Calculated properties

gaseous MoOBr4⁺, doublet, rearranged, cation of: tetrabromooxomolybdenum
functional: ωB97X-D3(BJ)
Hirshfeld charge on the Mo atom: 0.74 e
Hirshfeld charge on the O atom: -0.16 e
least positive Hirshfeld charge on one Br atom: 0.08 e
most positive Hirshfeld charge on one Br atom: 0.13 e
Hirshfeld spin population on the Mo atom: 0.01
Hirshfeld spin population on the O atom: 0.00

unsupported 5-cation-layer (111) slab cleaved from ferroelectric o-HfO₂ (Pca21), polarization along c, H₂O adsorbed on both sides, 1 per side per 45 Å² surface cell
functional: r2SCAN+rVV10
remark: not checked against measurements; sensitive to the arrangement of H
vacuum level at the polarization's positive face minus that at its negative face: -2.06 eV
change in ionisation energy from the bare film (from the bulk band edge, mean of both faces): -0.08 eV

single Cl atom adsorbed on the bcc W(110) surface in each periodic cell, lateral cell area of 114 Å²
functional: r2SCAN + Boltzmann transport
remark: this method missed its lab check
diffuseness 1 - p of electron scattering (share of drift momentum lost, 0 if specular): 0.181
added resistivity times thickness per surface of a thick film (averaged over current directions): 2.63 μΩ cm nm
added resistivity times thickness per surface of a thick film (current along [001]): 2.79 μΩ cm nm
added resistivity times thickness per surface of a thick film (current along [1-10]): 2.47 μΩ cm nm
diffuse-scattering cross-section per defect: 16.0 Å²
rise in resistivity times thickness over the clean surface's, scaled to one defect per nm²: 2.32 μΩ cm nm

wurtzite GaN with B on 16.7% of the cation sites, (0001) film at +2% biaxial strain, one quasi-random Ga40B8N48 cell, uniform polarization reversal through the layered hexagonal structure
functional: r2SCAN+rVV10
remark: not checked against measurements
switching barrier: 382.1 meV per formula unit
energy of the reversed state relative to the start, with the dopants left in place: 3.9 meV per formula unit

Ca–Sc pair (neutral atoms, isolated), lowest potential curve found, separated-atom asymptote set to zero
functional: scalar-relativistic ωB97M-V
remark: not checked against measurements
interaction energy (1.8 Å apart): 5.143 eV
interaction energy (2 Å apart): 3.043 eV
interaction energy (2.2 Å apart): 2.066 eV
interaction energy (2.4 Å apart): 1.274 eV
interaction energy (2.6 Å apart): 0.800 eV
interaction energy (2.8 Å apart): 0.555 eV

InGaZnO₄ (amorphous, low density, 5.53 g/cm³), Zn atom (bonded to 4 O at 1.92 to 2.03 Å), pristine, quenched model 8
functional: HSE06 on r2SCAN geometries
remark: such values missed their lab check; a learned potential made the glass
quadrupole coupling C_Q of ⁶⁷Zn: 9.4 MHz

gaseous Te(tBu)F, name: (tert-butyl)fluorotellurium
functional: ωB97M-V without VV10//ωB97X-D3(BJ)
remark: not checked against measurements
mean static electronic polarizability: 13.6 Å³

monoclinic Hf₀.₅Zr₀.₅O₂, space group P21/c, with Ge substituted on 6.25% of the cation sublattice, εxx = εyy = -2% referred to the polar phase's (001) plane, this phase's own lowest-energy orientation, one SQS realization, Hf₁₅Zr₁₅Ge₂O₆₄
functional: GGA-PBEsol
remark: not checked against measurements
calculated band gap (counting any defect levels): 3.4 eV

bare Rh(111), surface Rh atom (bonded to 9 Rh, and to Al of the adsorbate; level with the adsorbate-free surface's top heavy atom) beside intact adsorbed AlMeCl2, coverage 1.01 per nm²
functional: r2SCAN+rVV10
shortest bond length Rh-Rh: 2.63 Å
longest bond length Rh-Rh: 2.79 Å
bond length Rh-Al (to the adsorbate): 2.45 Å

bare Ru(0001), MoCl5 adsorbed on a full inhibitor layer of trimethoxy(propyl)silane (bound by Si(nPr)(OMe)3 → SiC6H15O3* + ½ H2; 1.9 per nm²), 1.57 nm² cell
functional: optB88-vdW//r2SCAN+rVV10
remark: not checked against measurements; its electronic state is in doubt; the inhibitors move aside, over an unknown barrier
molecular adsorption energy (negative if bound): -3.71 eV

the aqueous half-reaction [MoOCl(OH)3(H2O)]⁻ + H⁺ + e⁻ ⇌ [MoCl(OH)4(H2O)]⁻
functional: r2SCAN-D4/SMD//B3LYP-D4 with no outer waters
remark: the same calculation in ωB97M-V/SMD missed its lab check; the method's mean absolute error on like measurements is 0.26 V
standard reduction potential vs SHE: -0.65 V

the reaction CHNH* → CNH* + H* on Co(0001)
functional: rev-vdW-DF2
remark: this method missed its lab check
activation barrier from the adsorbed reactant: 0.80 eV

the aqueous cleavage of the B-O bond of B(OH)2-OSi(OH)3 (a cluster model of borosilicate glass) by HF2⁻ with NH4⁺, 3 further explicit waters, etchant at 1 mol/L, its parts already together, associative path
functional: ωB97M-V/SMD//B3LYP-D4
remark: this method missed its lab check; the change with temperature is unreliable
Gibbs energy barrier at 80 °C (largest rise from the reactants or any minimum reached first): 51.8 kJ/mol
log10 of the Eyring rate per bond in s⁻¹ (80 °C, 1 mol/L of preassociated etchant): 5.2

the gas-phase dissociative ionization e⁻ + SnOCl → SnO⁺ + Cl + 2 e⁻
functional: PBE0-D3(BJ)//ωB97X-D3(BJ)
remark: not checked against measurements
thermochemical threshold energy at 0 K: 11.52 eV

[CH3][N]1[SiH]2[N]([CH3])[C]12[CH3] adsorbed on Ir(111)
functional: detailed balance with unit sticking on optB88-vdW//rev-vdW-DF2
remark: the same calculation in rev-vdW-DF2 missed its lab check on binding energies; a pose with a barely broken bond is lower; some starts fell apart, so it may be short-lived
log10 of the desorption rate constant in s⁻¹ (200 °C): -19.8
log10 of the desorption rate constant in s⁻¹ (300 °C): -12.6
log10 of the desorption rate constant in s⁻¹ (400 °C): -7.6

Mg in place of one Rh atom 0.5 Å below the Si-terminated MnP-type RhSi(011) surface, axes b < a < c, Mg relaxes off the site
functional: rev-vdW-DF2
height of Mg above the clean surface's top atoms: 0.40 Å
displacement of Mg from the lattice site: 1.00 Å
distance from Mg to the nearest Si: 2.66 Å
distance from Mg to the nearest Rh: 2.70 Å
Bader charge of Mg: 1.41 e
largest displacement of a host atom: 0.19 Å

TS1 for Si–O cleavage by HF in the SiO₂ cluster model Si(OSiH₃)₂(OH)-OH in aqueous solution, 3 further explicit waters, etchant at 1 mol/L, associative path; at this point: Si-F forms and H transfer
functional: ωB97M-V/SMD//B3LYP-D4
Si-O Wiberg bond order (bond to the leaving group): 0.69
intrinsic atomic orbital charge on the central Si: 1.90 e
intrinsic atomic orbital charge on the leaving O: -0.88 e
Si-F Wiberg bond order (forming bond): 0.25

gas-phase reaction Al(OEt)3 → Al(OEt)2 + OEt
functional: a collision-limit estimate on ωB97M-V//PBE0-D3(BJ)
remark: not checked against measurements
log10 of an upper bound on the high-pressure rate constant in s⁻¹ (200 °C): -32.3
log10 of an upper bound on the high-pressure rate constant in s⁻¹ (300 °C): -23.0
log10 of an upper bound on the high-pressure rate constant in s⁻¹ (400 °C): -16.4

a stack of monoclinic HfO2(001) between Ti3AlC(001) electrodes, interface 2
functional: LAK
remark: one small model of the interface; the same calculation in HSE06 failed its lab check on electron barriers
hole barrier from the Fermi level to the oxide's VBM: 4.10 eV

an O dangling bond (backed by three Hf) near the interface of amorphous HfO2 on monolayer WS2, 1.4 Å into the amorphous HfO2 from interface 2, total charge 0, reaction: O-H + H′2 → O-H′ + HH′
functional: r2SCAN+rVV10
remark: one path at one site in one model; more than one step, with one saddle converged; only H's modes are counted; not checked against measurements
zero-point correction to the forward barrier (with hydrogen): -0.042 eV
zero-point correction to the forward barrier (with deuterium): -0.030 eV
zero-point correction to the reverse barrier (with hydrogen): -0.042 eV
zero-point correction to the reverse barrier (with deuterium): -0.030 eV
zero-point correction to the reaction energy (with hydrogen): 0.000 eV
zero-point correction to the reaction energy (with deuterium): 0.000 eV

periodic (111) heterostructure of alternating SrTiO₃ and BaTiO₃ perovskite layers, 2 and 2 cation planes in turn, stress-free, space group Cm, pseudocubic axes a ≤ b ≤ c
functional: r2SCAN+rVV10
remark: this method missed its lab check; the cell is polar, so this may be a frozen ferroelectric's response; omits the quantum motion that keeps real SrTiO3 non-polar
soft-mode frequency along a: 101 cm-1
soft-mode frequency along b: 101 cm-1
soft-mode frequency along c: 109 cm-1
soft-mode share of the ionic permittivity along a: 0.15
soft-mode share of the ionic permittivity along b: 0.14
soft-mode share of the ionic permittivity along c: 0.11

Ge4Se3S (P-1), Cu on Ge's site, an ordered alloy, on the 2i site with 1 S + 2 Se neighbours at a mean 2.53 Å, with the pure elements as reservoirs
functional: HSE
remark: not checked against measurements
formation energy with Fermi level in mid gap: -0.17 eV
most stable charge with Fermi level in mid gap: -1 e
formation energy with Fermi level at valence band top (charge 0): 0.49 eV
formation energy with Fermi level at valence band top (charge -1): 0.56 eV

gaseous SnH2(py), name: dihydrido(pyridine)tin
functional: ωB97X-D3(BJ)
Sn-H distance (center to ligand): 1.772 Å
Sn-N distance: 2.341 Å
H-Sn-H angle: 92 degrees
H-Sn-N angle: 86 degrees

cubic boron nitride, Fᵢ, +1 charge state, 1 × 10²⁰ defects per cm³, at 300 K within the relaxation time approximation, excluding scattering by free carriers
functional: r2SCAN + T-matrix and Boltzmann transport
remark: this method missed its lab check on dopants that give free carriers; the defect's scattering is probably a little low
phonon frequency (below which 50% of the heat is carried): 8.2 THz
phonon mean free path (below which 50% of the heat is carried): 260 nm

reaction 2 NiCp(NO)(g) + SiCl4(g) + 8 H2(g) → Ni2Si(s) + 2 CpH(g) + 4 HCl(g) + 2 NH3(g) + 2 H2O(g)
functional: RPBE//rev-vdW-DF2
remark: this method missed its lab check, putting depositions too far uphill
electronic reaction energy: -4.99 eV
reaction free energy with each gas at 1 bar (200 °C): -4.04 eV
reaction free energy with each gas at 1 bar (300 °C): -4.06 eV
reaction free energy with each gas at 1 bar (400 °C): -4.06 eV

amorphous Ga-Zn oxide (Ga:Zn = 5:1), Ga atom (bonded to 4 O; 3.49 Å from the defect) at interstitial H (charge -1; as a hydroxyl; nearest metals Ga at 2.4 Å, Ga at 2.6 Å, Ga at 2.6 Å, Ga at 2.8 Å and Zn at 2.8 Å)
functional: r²SCAN
remark: such values missed their lab check; a learned potential made the glass; it may ionize in a larger cell; metals trap two of the electrons, and in HSE06 such forms are almost never as stable as charge +1; includes a lasting rearrangement of the glass
quadrupole coupling C_Q of ⁷¹Ga: -9.7 MHz
field-gradient asymmetry η: 0.65

TiN(111), with a full layer of NH in the places of the next N versus amorphous SiO2 with 4.1 OH per nm², initial uptake of HfCl4 with no inhibitor, precursor pressure of 10 Pa
functional: transition-state theory on rev-vdW-DF2//r2SCAN+rVV10 (no better than guessing on published processes)
remark: this method missed its lab check on sticking probabilities; first steps on ideal surfaces, not a film's selectivity; one patch of a glass that a learned potential made; the slab has a lower form; this approach missed its lab check on selectivity
log10 of the uptake rate on NH-covered TiN over that on SiO2 (150 °C): 0.1
log10 of the uptake rate on NH-covered TiN over that on SiO2 (250 °C): 0.4
log10 of the uptake rate on NH-covered TiN over that on SiO2 (350 °C): 1

gas-phase dissociative ionization e⁻ + HfCl(OMe)2 → Hf(OMe)2⁺ + Cl + 2 e⁻
functional: PBE0-D3(BJ)//ωB97X-D3(BJ)
remark: not checked against measurements
thermochemical threshold energy at 0 K: 11.23 eV

amorphous InGaZnO_x (In/Ga/Zn molar ratio 2/2/1), O atom (bonded to 3 In; 3.09 Å from the defect) at interstitial H (charge -1; as a hydroxyl; nearest metals Zn at 2.5 Å, In at 2.6 Å, In at 2.6 Å, Zn at 2.9 Å and Ga at 3.0 Å)
functional: HSE06 on r2SCAN geometries
remark: such values missed their lab check; a learned potential made the glass; metals trap two of the electrons, and in HSE06 such forms are almost never as stable as charge +1; includes a lasting rearrangement of the glass
quadrupole coupling C_Q of ¹⁷O: 5.28 MHz

MoCl₅* → MoCl₄* + Cl* on the Si-terminated Mo₃Si(110) surface
functional: harmonic transition-state theory on optB88-vdW//rev-vdW-DF2
remark: the same calculation in rev-vdW-DF2 missed its lab check on barriers; the saddle has no imaginary mode on a rigid slab; it probably has a faster way to split
log10 of the forward rate constant in s⁻¹ (200 °C): 11.3
log10 of the forward rate constant in s⁻¹ (300 °C): 11.6
log10 of the forward rate constant in s⁻¹ (400 °C): 11.8
log10 of the backward rate constant in s⁻¹ (300 °C, per site at unit coverages): 7.3
log10 of the reaction probability per collision from the gas (300 °C): 0.0

the gas-phase ion-pair formation e⁻ + SiH2(OEt)2 → SiH2(OEt)⁻ + OEt⁺ (rearranged) + e⁻
functional: PBE0-D3(BJ)//ωB97X-D3(BJ)
remark: not checked against measurements
thermochemical threshold energy at 0 K: 9.89 eV

interstitial O in a stack of a-HfO₂ between W(110) electrodes, O-enriched by 6.2 per nm², 8.5 Å from the electrode's outermost atomic layer at interface 1, in the amorphous HfO₂, 8.8×10¹³ cm⁻²
functional: LAK
remark: one site in one model; includes a wider rearrangement of the stack; a lone defect's would differ; only one void was searched; not checked against measurements
formation energy at the electrode's Fermi level (against O2 molecules): -3.49 eV